DFT results

According to non-SCC DFTB (tight binding), high tridymite (silica) (uniaxial [11-20] strain of +1.2%) has an E(ε) − E(0) of 1.116 meV per atom and a uniaxial stress σ (positive in tension) of 1.839 GPa.
At the DFT (PBE) level, NaLaZr2O6 [I-42m] (+2% biaxial strain in the (001) plane, other dimensions held) shows an E(ε) − E(0) of 10.34 meV per atom and an avg. in-plane stress (+ = tension) of 6.019 GPa.
At the SevenNet-l3i5 (machine-learned potential) level, AgInAsI [R3m] (-1.5% biaxial strain in the (11-20) plane) shows an E(ε) − E(0) of 2.691 meV per atom and an avg. in-plane stress (+ = tension) of -0.879 GPa.
According to DFT (PBE), CdCO [I212121] (+2% biaxial strain in the (001) plane) has an E(ε) − E(0) of 1.153 meV per atom and an avg. in-plane stress (+ = tension) of 0.538 GPa.
At the DFT (PBE) level, HfO2 [Pca21] (-0.5% uniaxial strain along [100]) shows an E(ε) − E(0) of 0.306 meV per atom and a uniaxial stress σ (positive in tension) of -1.511 GPa.
According to PET-OMAD-S (machine-learned potential), ordered Si0.5Ge0.2Sn0.3 [R3m] ((0001)-plane biaxial strain: -1.5%) has an E(ε) − E(0) of 3.711 meV per atom and an avg. in-plane stress (+ = tension) of -1.656 GPa.
According to PBE+D3(BJ), In5PAs4 [I-4] (-3% uniaxial strain along [100]) has an E(ε) − E(0) of 3.950 meV per atom and a uniaxial stress σ (positive in tension) of -1.477 GPa.
At the PET-MAD-S 1.6 (machine-learned potential) level, ordered SnGe1.5Si0.5N4 [Pm] ((001)-plane biaxial strain: -1%) shows an E(ε) − E(0) of 2.508 meV per atom and an avg. in-plane stress (+ = tension) of -2.998 GPa.
According to MACE-MPA-0 (machine-learned potential), Mn2ZnTe3 [P-3m1] (-1% uniaxial strain along [0001]) has an E(ε) − E(0) of 0.417 meV per atom and a uniaxial stress σ (positive in tension) of -0.551 GPa.
At the EAM (force field) level, Ag [Fm-3m] (+3.6% uniaxial strain along [110]) shows an E(ε) − E(0) of 4.815 meV per atom and a uniaxial stress σ (positive in tension) of 2.320 GPa.
At the DFT (PBEsol) level, ordered Cu2Cd0.5Zn0.5SnS4 [P-42m] ((001)-plane biaxial strain: +0.5%) shows an E(ε) − E(0) of 0.212 meV per atom and an avg. in-plane stress (+ = tension) of 0.389 GPa.
At the DFT (r2SCAN) level, GeS [R3m] (-1.5% biaxial strain in the (0001) plane) (remark: doubtful: it relaxed to a cell whose proportions differ from the given one's by over 8%) shows an E(ε) − E(0) of 0.385 meV per atom and an avg. in-plane stress (+ = tension) of 0.076 GPa.
According to PET-OMAD-S (machine-learned potential), rock-salt TiN [Fm-3m] (+1.5% uniaxial strain along [110], other dimensions held) has an E(ε) − E(0) of 3.150 meV per atom and a uniaxial stress σ (positive in tension) of 7.186 GPa.
According to DFT (PBE), NaGaSi2O6 [C2/c] (+1.5% uniaxial strain along [100]) has an E(ε) − E(0) of 0.972 meV per atom and a uniaxial stress σ (positive in tension) of 2.106 GPa.
According to PW91, BrCl2Na3 [P-6m2] ((0001)-plane biaxial strain: -3%) has an E(ε) − E(0) of 7.656 meV per atom and an avg. in-plane stress (+ = tension) of -1.742 GPa.
At the Stillinger-Weber (force field) level, ordered Cd0.4Zn0.6S [R3m] ((0001)-plane biaxial strain: +1.2%) shows an E(ε) − E(0) of 3.016 meV per atom and an avg. in-plane stress (+ = tension) of 1.840 GPa.
According to DFT (PBEsol), willemite-II silicon nitride ((001)-plane biaxial strain: +2%) has an E(ε) − E(0) of 8.588 meV per atom and an avg. in-plane stress (+ = tension) of 7.215 GPa.
At the DFT (PBE) level, Os3NiSb3As5 [Pm] (-1% biaxial strain in the (001) plane) shows an E(ε) − E(0) of 3.290 meV per atom and an avg. in-plane stress (+ = tension) of -2.881 GPa.
According to DFT (PBEsol), KSrZrNbO6 [P4/nmm] (+0.75% biaxial strain in the (001) plane) has an E(ε) − E(0) of 1.696 meV per atom and an avg. in-plane stress (+ = tension) of 2.965 GPa.
At the DFT (PBEsol) level, CaGa2S4 (calcium thiogallate) [Cccm] (uniaxial [100] strain of +0.75%) shows an E(ε) − E(0) of 0.425 meV per atom and a uniaxial stress σ (positive in tension) of 0.929 GPa.
At the DFT (r2SCAN) level, TiO2 (titanium dioxide) [P3_221] (uniaxial [1-100] strain of +1.6%) shows an E(ε) − E(0) of 0.695 meV per atom and a uniaxial stress σ (positive in tension) of 0.814 GPa.
At the DFT-LDA level, a freestanding sheet of InI (indium(I) iodide) (uniaxial strain εyy = -0.5%, y in-plane and ⊥ shortest lattice vector) shows an E(ε) − E(0) of 0.034 meV per atom and a uniaxial stress (tension positive) of -0.033 N/m.
At the SevenNet-l3i5 (machine-learned potential) level, Heusler Co2GaMn [Fm-3m] (uniaxial [110] strain of +4.5%) shows an E(ε) − E(0) of 11.13 meV per atom and a uniaxial stress σ (positive in tension) of 7.636 GPa.
According to PET-OMat-S (machine-learned potential), rock-salt lanthanum monotelluride (biaxially strained by +1.5% in the (110) plane, cell otherwise fixed) has an E(ε) − E(0) of 5.528 meV per atom and an avg. in-plane stress (+ = tension) of 1.662 GPa.
According to MACE-MPA-0 (machine-learned potential), Na4PtRuSb4 [C2/m] (uniaxial [010] strain of +2.25%) has an E(ε) − E(0) of 1.508 meV per atom and a uniaxial stress σ (positive in tension) of 0.791 GPa.
At the r2SCAN+D4 level, zinc-blende aluminum arsenide [F-43m] (uniaxial [111] strain of -2%) shows an E(ε) − E(0) of 4.057 meV per atom and a uniaxial stress σ (positive in tension) of -2.839 GPa.
According to PET-OMat-S (machine-learned potential), L10 AgAu [P4/mmm] (+2% uniaxial strain along [100], other dimensions held) has an E(ε) − E(0) of 2.959 meV per atom and a uniaxial stress σ (positive in tension) of 2.591 GPa.
At the DFT (PBEsol) level, zinc-blende GaSb [F-43m] (-0.8% uniaxial strain along [001]) shows an E(ε) − E(0) of 0.381 meV per atom and a uniaxial stress σ (positive in tension) of -0.464 GPa.
At the CHGNet 0.3.0+D3(BJ) (machine-learned potential) level, a freestanding sheet of ZrMo2O8 (zirconium molybdate) (isotropic in-plane strain of +2%) shows an E(ε) − E(0) of 3.822 meV per atom and an average in-plane stress (tensile positive) of 1.094 N/m.
According to DFT (PBEsol), a freestanding sheet of PtSSe3Zr (isotropic in-plane strain of +1.5%) has an E(ε) − E(0) of 4.280 meV per atom and an average in-plane stress (tensile positive) of 1.242 N/m.
At the DFT (PBEsol) level, wurtzite InN [P63mc] (+3% biaxial strain in the (0001) plane) shows an E(ε) − E(0) of 19.80 meV per atom and an avg. in-plane stress (+ = tension) of 6.819 GPa.
At the PET-OMat-S (machine-learned potential) level, AsMnV [P4/nmm] ((100)-plane biaxial strain: +2.25%) shows an E(ε) − E(0) of 6.275 meV per atom and an avg. in-plane stress (+ = tension) of 3.140 GPa.